First-principles data

## ordered In₀.₅Ga₀.₅As (P4/nmm)
DFT-r2SCAN results
crystallographic density D_x: 6.294 g/cm³
average nearest-neighbor distance ⟨d_NN⟩: 2.602 Å
cell length a: 5.451 Å
lattice parameter c: 5.938 Å
average nearest-neighbor distance around As (CN = 5): 2.717 Å